α-germanium, bismuth-carbon pair (Bi(Ge)–C(Ge)), in its lowest form at each charge / HSE06 / ΔE_f (q = -1, E_F = E_VBM) at a hydrostatic volume change ΔV/V_0 = -1.5% -37 meV / ΔE_f (q = -1, E_F = E_VBM) at a hydrostatic volume change ΔV/V_0 = +1.5% 30 meV / change in defect formation energy at -2% biaxial strain in the (001) plane, most favorable orientation, charge state -1, Fermi level at the VBM -202 meV / change in defect formation energy at +2% biaxial strain in the (001) plane, most favorable orientation, charge state -1, Fermi level at the VBM -160 meV / ΔE_form (-1% strain, uniaxial stress ∥ [110], q = -1, E_F at VBM, most stable orientation) -139 meV / ΔE_form (+1% strain, uniaxial stress ∥ [110], q = -1, E_F at VBM, most stable orientation) -89 meV
4H-silicon carbide, aluminum-oxygen pair (Al(Si)–O(i)), in its lowest form at each charge / HSE06 (remark: not checked against measurements) / formation energy change ΔE_form of the defect in charge state 0 for a -1.5% hydrostatic change in cell volume 286 meV / formation energy change ΔE_form of the defect in charge state 0 for a +1.5% hydrostatic change in cell volume -278 meV / strain-induced shift in formation energy under -2% in-plane biaxial strain on (001), charge state q = 0 535 meV / strain-induced shift in formation energy under +2% in-plane biaxial strain on (001), charge state q = 0 -612 meV / strain-induced shift in formation energy for the lowest-energy defect orientation, uniaxial stress along [100], -1% strain, q = 0 65 meV / strain-induced shift in formation energy for the lowest-energy defect orientation, uniaxial stress along [100], +1% strain, q = 0 -145 meV
monoclinic HfO2 (space group P21/c), Mg on Hf's site next to interstitial Li, in its lowest form at each charge / HSE06 (remark: not checked against measurements) / ΔE_f (q = -1, E_F = E_VBM) at a hydrostatic volume change ΔV/V_0 = -1.5% 44 meV / ΔE_f (q = -1, E_F = E_VBM) at a hydrostatic volume change ΔV/V_0 = +1.5% -29 meV / formation energy at -2% (001) biaxial strain relative to the unstrained crystal, charge state -1, Fermi level at the valence band maximum 77 meV / formation energy at +2% (001) biaxial strain relative to the unstrained crystal, charge state -1, Fermi level at the valence band maximum -57 meV / change in defect formation energy at -1% strain under uniaxial stress along [100], charge state -1, Fermi level at the VBM 60 meV / change in defect formation energy at +1% strain under uniaxial stress along [100], charge state -1, Fermi level at the VBM -58 meV